Q: What does DFT-PBEsol give for ZrCoBC(100) (space group P4/nmm) (6.7 Å film)?
A: The work function Φ is 4.41 eV.

Task: estimate the AM05 result for MoNi8(100) (space group I4/mmm) (7.4 Å film).
Answer: work function Φ 4.49 eV

Task: estimate the DFT-r2SCAN result for a thin (101)-oriented layer of ScZrSe (about 10 Å thick (on the ordered crystal's own axes), with Ga for the outermost Sc).
Answer: work function Φ 4.12 eV

Q: What does DFT-HSE06 give for a thin (100)-oriented layer of IrCu (about 11 Å thick ({111} on the underlying cubic axes))?
A: The work function Φ is 4.99 eV.

Task: estimate the vdW-DF-cx result for Ca3Zn(010) (space group Pnma) (14.9 Å film).
Answer: work function Φ 1.39 eV

Q: What does DFT-r2SCAN give for the (100) surface of SrAuBi2 (space group P4/nmm) (7.1 Å film)?
A: The work function Φ is 3.40 eV.

Q: What does DFT-PBEsol give for the (001) surface of Rh2MoO6 (space group P42/mnm) (18.0 Å film)?
A: The work function Φ is 4.40 eV.

Task: estimate the BEEF-vdW result for Ba6PtNi(10-10) (space group P-31c) (13.2 Å film).
Answer: work function Φ 2.51 eV

Q: What does DFT-PBEsol give for Sc3PdO(100) (space group I4/mcm) (12.1 Å film)?
A: The work function Φ is 2.83 eV.

Task: estimate the r²SCAN+SOC result for BaCuSi(100) (space group P4/nmm) (4.2 Å film).
Answer: work function Φ 3.39 eV

Q: What does DFT-HSE06 give for Sc4PdZnGa2(11-20) (space group R-3m) (4.7 Å film)?
A: The work function Φ is 3.63 eV.

Q: What does DFT-PBEsol give for the (001) surface of Li2AuSn2 (space group I41/amd) (14.7 Å film)?
A: The work function Φ is 3.86 eV.

Task: estimate the DFT-PBEsol result for a thin (11-20)-oriented layer of LaAuAs (about 9 Å thick (on the ordered crystal's own axes)).
Answer: work function Φ 4.14 eV

Q: What does DFT-r2SCAN give for a thin (10-10)-oriented layer of GdPdAl (about 12 Å thick, with Y for the outermost Gd)?
A: The work function Φ is 2.97 eV.

Q: What does vdW-DF3-opt1 give for TaZn3(0001) (space group P63/mmc) (6.7 Å film)?
A: The work function Φ is 4.52 eV.

Q: What does vdW-DF-cx give for a thin (10-10)-oriented layer of Sr2RhGa6 (about 10 Å thick (on the ordered crystal's own axes), with Sn for the outermost Ga)?
A: The work function Φ is 2.70 eV.

Task: estimate the DFT-PBEsol result for a (100) film of FeIr2Rh (about 8 Å thick ({110} on the underlying tetragonal axes), with Ru for the outermost Fe).
Answer: work function Φ 5.35 eV

Task: estimate the r²SCAN+D3(BJ)+SOC result for Zr2Ta2Rh(110) (space group I4/mmm) (4.7 Å film).
Answer: work function Φ 4.15 eV

Q: What does r²SCAN+SOC give for LaPtAlSi2(100) (space group I4mm) (8.7 Å film)?
A: The work function Φ is 4.04 eV.

Task: estimate the r²SCAN+D3(BJ) result for YAu2Al2(100) (space group I4/mmm) (4.1 Å film).
Answer: work function Φ 4.53 eV

Task: estimate the rMS-RPBEl result for the (101) surface of VIr3In2 (space group P4/mmm) (11.2 Å film).
Answer: work function Φ 4.18 eV

Q: What does DFT-HSE06 give for LaFe2Si(11-20) (space group R-3m) (6.1 Å film)?
A: The work function Φ is 3.67 eV.

Q: What does DFT (LDA) give for MgNbCo2(110) (space group Fm-3m) (4.2 Å film)?
A: The work function Φ is 4.35 eV.

Task: estimate the BEEF-vdW result for FeCo4Ni7(001) (space group P-1) (12.0 Å film).
Answer: work function Φ 5.16 eV

Q: What does SG4 give for PdNiSn(10-10) (space group P-62m) (18.4 Å film)?
A: The work function Φ is 4.57 eV.

Q: What does rVV10 give for an ultrathin sheet of Ta2Te3 (space group C2/m) (2 layers)?
A: The work function Φ is 4.74 eV.

Task: estimate the DFT-PBEsol result for a thin (10-10)-oriented layer of Sc6MnAs2 (about 12 Å thick (on the ordered crystal's own axes), with Ti for the outermost Sc).
Answer: work function Φ 3.53 eV

Q: What does DFT-PBEsol give for the (100) surface of TiMo2Al2 (space group P4/mbm) (10.1 Å film)?
A: The work function Φ is 4.34 eV.

Task: estimate the DFT-HSE06 result for Hf2CSb(11-20) (space group R-3m) (5.1 Å film).
Answer: work function Φ 4.16 eV

Q: What does DFT-r2SCAN give for PtPd4Cu4(001) (space group I4/mmm) (5.6 Å film)?
A: The work function Φ is 4.94 eV.

Q: What does DFT-HSE06 give for TiPd3Zn2(101) (space group P4/mmm) (11.0 Å film)?
A: The work function Φ is 4.18 eV.

Task: estimate the DFT (LDA) result for Sc2Hf2N3(110) (space group C2/m) (9.1 Å film).
Answer: work function Φ 2.92 eV